{"compound": "Ca2Pd3Sn2", "space_group": "C2/m", "method": "r2SCAN", "states at Fermi level with spin-orbit coupling [per eV per atom]": 0.37}
{"compound": "Ba2CePaP4", "space_group": "P2/m", "method": "r2SCAN+rVV10", "states at Fermi level with spin-orbit coupling [per eV per atom]": 0.51}
{"compound": "ordered ScPt2Ge0.5Si0.5", "space_group": "Amm2", "method": "r2SCAN", "states at Fermi level with spin-orbit coupling [per eV per atom]": 0.27}
{"compound": "Rh6PtZn", "space_group": "C2/m", "method": "r2SCAN", "states at Fermi level with spin-orbit coupling [per eV per atom]": 1.05, "cohesive energy with spin-orbit coupling [eV/atom]": 4.88}
{"compound": "palladium gallium antimonide (Pd12GaSb3)", "space_group": "P4/mmm", "method": "r2SCAN", "states at Fermi level with spin-orbit coupling [per eV per atom]": 0.47}
{"compound": "rubidium chromium titanium telluride (Rb2Cr2TiTe6)", "space_group": "C2/m", "method": "r2SCAN+rVV10", "states at Fermi level with spin-orbit coupling [per eV per atom]": 0.20}
{"compound": "Ba6PTe2Br3", "space_group": "C2/m", "method": "r2SCAN+rVV10", "states at Fermi level with spin-orbit coupling [per eV per atom]": 0.37}
{"compound": "intermetallic Zr2NbAu", "space_group": "P4/mmm", "method": "r2SCAN", "states at Fermi level with spin-orbit coupling [per eV per atom]": 0.95}